Crystal; Space group; Method; Result
tetragonal intermetallic FeNi2Au; I4/mmm; DFT-r2SCAN; "450 nm reflectance 65 %; 550 nm reflectance 67 %; 633 nm reflectance 68 %; 650 nm reflectance 68 %"
hexagonal barium magnesium silicide (Ba5Mg19Si12); P-62m; DFT-r2SCAN; "Ba 5d contribution to N(EF) in states per eV per Ba atom 0.058; Si 3p contribution to N(EF) in states per eV per Si atom 0.046"
Ni3Rh4; Immm; DFT-r2SCAN; "real part of the dielectric constant at a wavelength of 633 nm -22; imaginary dielectric function ε2(633 nm) 34"
tetragonal intermetallic Y2ZnGa; P4/mmm; DFT-r2SCAN; "shear modulus 43.2 GPa; Young's modulus 107 GPa; Poisson's ratio σ 0.24; crystallographic density Dx 5.73 g/cm3; bulk modulus B 68.7 GPa; universal anisotropy index (5G_V/GR + KV/KR − 6) 0.67"
YZr2N3; I4/mmm; DFT-r2SCAN; "mean Y Bader volume 12.0 Å^3; mean Zr Bader volume 12.0 Å^3; mean N Bader volume 13.6 Å^3"
monoclinic Ra2HIO6; Cm; DFT-HSE06; computed band gap 4.1 eV
orthorhombic cesium lithium titanium chloride (Cs2LiTiCl6); Immm; r²SCAN+U+rVV10 shifted to the HSE06 gap; "refractive index n along [100] at λ = 589 nm 1.84; b-axis refractive index at 589 nm 1.83; index of refraction for c-polarized light (589 nm) 1.81"
tetragonal cesium potassium vanadium selenide (CsK2VSe4); I-42m; r²SCAN+rVV10; "number of electrons in occupied 4p states per Se atom 4.8; occupied Se 4p band center relative to the valence band maximum -1.35 eV"
monoclinic rubidium gold antimonide (Rb4AuSb); C2/c; DFT-r2SCAN; "energy above the convex hull 30 meV/atom; E_coh 1.91 eV/atom; crystallographic density Dx 4.11 g/cm3; formation energy E_f calculated with spin–orbit coupling (SOC) -0.404 eV/atom"
cubic rubidium scandium chloride (Rb3ScCl6); Fm-3m; DFT-r2SCAN; Eg (r2SCAN, no SOC) 4.62 eV
SrFeF6; P-1; r²SCAN+U; "number of electrons in occupied 3d states per Fe atom 5.4; occupied Fe 3d band center relative to the valence band maximum -6.00 eV; number of electrons in occupied 2p states per F atom 5.6; occupied F 2p band center relative to the valence band maximum -2.76 eV"
hexagonal yttrium iron gallium germanide (Y3FeGa3Ge2); P-62m; DFT-r2SCAN; "dNN(Fe–Ga) 2.60 Å; dNN(Ga–Ge) 2.78 Å; dNN(Y–Fe) 2.83 Å"